Simulation summary

r2SCAN run on gamma-zirconium monohydride finished: ε″ (interband, 3 eV) = 14, ε″ (interband, 5 eV) = 5.5
r2SCAN run on tetragonal PrRh2P2 [P4/nmm, No. 129] finished: mean Bader atomic volume of praseodymium = 18.4 Å^3, mean Bader atomic volume of rhodium = 16.8 Å^3, mean Bader atomic volume of phosphorus = 15.7 Å^3
r2SCAN run on tulameenite (FePt2Cu) finished: number of electrons in occupied 3d states per Fe atom = 6.4, centroid of the occupied Fe 3d PDOS (E_F = 0) = -4.32 eV, number of electrons in occupied 5d states per Pt atom = 9.1, centroid of the occupied Pt 5d PDOS (E_F = 0) = -3.80 eV, number of electrons in occupied 3d states per Cu atom = 9.7, centroid of the occupied Cu 3d PDOS (E_F = 0) = -2.84 eV
r2SCAN+rVV10 run on rhombohedral ordered Rb0.375K0.5Na0.125Br [R-3m, No. 166] finished: mean Bader atomic volume of rubidium = 28.4 Å^3, mean Bader atomic volume of potassium = 22.2 Å^3, mean Bader atomic volume of sodium = 11.4 Å^3, mean Bader atomic volume of bromine = 48.3 Å^3
r2SCAN+rVV10 run on monoclinic EuPtBr6 [C2/c, No. 15] finished: average volume per atom = 28.5 Å³/atom
r2SCAN run on orthorhombic Co5Ni2Ga [Amm2, No. 38] finished: volume dependence of the magnetic moment, ∂ln m/∂ln V = 0.65, hydrostatic bulk modulus = 204 GPa
r2SCAN run on monoclinic Sc4RuAl [C2/c, No. 15] finished: volume-normalized absorption cross section of a small nanosphere in water (400–700 nm) = 18 μm²/μm³, volume-normalized absorption cross section of a small nanosphere in water (700–1350 nm) = 6.4 μm²/μm³
r2SCAN run on HfPt3Zn2 [P-3m1] finished: L* value = 76, a* coordinate in CIELAB color space = 6, yellowness (b*) = 14, C*_ab = 15
r2SCAN run on Y2Ni5Si3 [Ibam] finished: number of electrons in occupied 4d states per Y atom = 2.2, centroid of the occupied Y 4d PDOS (E_F = 0) = -2.78 eV, number of electrons in occupied 3d states per Ni atom = 8.9, centroid of the occupied Ni 3d PDOS (E_F = 0) = -2.20 eV, number of electrons in occupied 3p states per Si atom = 3.1, centroid of the occupied Si 3p PDOS (E_F = 0) = -3.60 eV
r2SCAN run on cubic Ba2RhCuZn6 [Fm-3m, No. 225] finished: average Ba Bader charge = 1.22 e, average Rh Bader charge = -1.08 e, average Cu Bader charge = -0.63 e, average Zn Bader charge = -0.12 e
r2SCAN run on orthorhombic Y2Mg3Ag9 [C222, No. 21] finished: real part of the dielectric constant at a wavelength of 633 nm = -14, ε_2 at 633 nm = 10
r2SCAN+rVV10 run on ZnMn2O8 [P-3] finished: number of electrons in occupied 3d states per Zn atom = 9.8, centroid of the occupied Zn 3d PDOS (E_VBM = 0) = -4.25 eV, number of electrons in occupied 3d states per Mn atom = 4.7, centroid of the occupied Mn 3d PDOS (E_VBM = 0) = -4.23 eV, number of electrons in occupied 2p states per O atom = 4.6, centroid of the occupied O 2p PDOS (E_VBM = 0) = -2.24 eV